According to DFT-r2SCAN, HgPdS2 in No. 14 has a G of 20 GPa and a modulus of elasticity of 54 GPa.
At the DFT-HSE06 level, rubidium iron molybdate in No. 164 shows a cell volume per atom of 18.1 Å³/atom.